DFT results

We ran r²SCAN on a neutral H interstitial in GaAl4As5 [Cm] (30 atoms per supercell, pure elements as reference) (remark: doubtful: it includes the strain energy of another functional's geometry) and found that its formation energy is 1.8 eV.